Ti3Se5Te (space group R3, rhombohedral) was studied in rev-vdW-DF2, where its energy of formation equals -1.08 eV/atom.
Within PBEsol, BaRhRuSn2 (space group P4/nmm, tetragonal) is found to have an energy of formation of -0.36 eV/atom.